{"formula": "SnSi₄", "sg": "R3m", "case": "(0001)-plane biaxial strain: +2.4%, cell clamped out of plane", "xc": "GFN1-xTB (tight binding)", "E(ε) − E(0) [meV atom⁻¹]": 13.24, "mean biaxial stress (tension positive) [GPa]": 3.442}
{"formula": "IrNiGe2", "sg": "Pmn21", "case": "-0.5% biaxial strain in the (001) plane", "xc": "PET-OMat-S (machine-learned potential)", "E(ε) − E(0) [meV atom⁻¹]": 0.560, "mean biaxial stress (tension positive) [GPa]": -1.185}
{"formula": "SnGe₃Si₂N₈", "sg": "Pm", "case": "strained +2.25% in shear between [001] and [010]", "xc": "PBEsol", "E(ε) − E(0) [meV atom⁻¹]": 1.294, "shearing stress [GPa]": 1.491}
{"formula": "ZnMgO₂", "sg": "P4̄m2", "case": "strained +5.4% in shear between [110] and [001]", "xc": "PBEsol", "E(ε) − E(0) [meV atom⁻¹]": 7.619, "shearing stress [GPa]": 3.837}
{"formula": "GeBi₂Sb₂Te₇", "sg": "P3m1", "case": "biaxial ε∥ = +3%, (0001) plane", "xc": "rev-vdW-DF2", "E(ε) − E(0) [meV atom⁻¹]": 11.34, "mean biaxial stress (tension positive) [GPa]": 1.826}
{"formula": "MoWSe₄", "sg": "P2₁/m", "case": "+1.2% uniaxial strain parallel to [100]", "xc": "PBE+D3(BJ)", "E(ε) − E(0) [meV atom⁻¹]": 1.631, "axial stress under uniaxial loading (tensile positive) [GPa]": 2.203}
{"formula": "hexagonal lanthanum oxysulfide", "sg": "P3̄m1", "case": "(112̄0)-plane biaxial strain: +2.4%, cell clamped out of plane", "xc": "PET-OMat-S (machine-learned potential)", "E(ε) − E(0) [meV atom⁻¹]": 15.03, "mean biaxial stress (tension positive) [GPa]": 4.788}
{"formula": "Pb2MgS2Se", "sg": "P-3m1", "case": "+2% biaxial strain in the (0001) plane", "xc": "rev-vdW-DF2", "E(ε) − E(0) [meV atom⁻¹]": 5.549, "mean biaxial stress (tension positive) [GPa]": 1.694}
{"formula": "SnSi₂", "sg": "I4/mmm", "case": "(110)-plane biaxial strain: -2.25%, cell clamped out of plane", "xc": "PBEsol", "remark": "doubtful", "E(ε) − E(0) [meV atom⁻¹]": 11.27}
{"formula": "Pb₂Si", "sg": "Imm2", "case": "-0.75% uniaxial strain parallel to [100]", "xc": "MACE-MPA-0 (machine-learned potential)", "E(ε) − E(0) [meV atom⁻¹]": 0.143, "axial stress under uniaxial loading (tensile positive) [GPa]": -0.174}
{"formula": "GeSiO₄", "sg": "Cmmm", "case": "biaxial ε∥ = +1.5%, (001) plane", "xc": "LDA", "E(ε) − E(0) [meV atom⁻¹]": 5.433, "mean biaxial stress (tension positive) [GPa]": 6.684}
{"formula": "D023 hafnium trialuminide", "case": "biaxial ε∥ = +1%, (110) plane", "xc": "PET-OMat-S (machine-learned potential)", "E(ε) − E(0) [meV atom⁻¹]": 2.338, "mean biaxial stress (tension positive) [GPa]": 2.182}